crystal	case	functional	remark	passivation reaction energy (negative if exothermic) exchanging atoms with N2 molecules and Ge (Fermi level at mid-gap of Ge) [eV]
a Ge dangling bond (backed by three Ge) with N in place of the Ge near the interface of SiO2 on Ge(001)	1.0 Å into the Ge from interface 2	hybrid DFT (HSE06)	one site in one model; not checked against measurements	1.09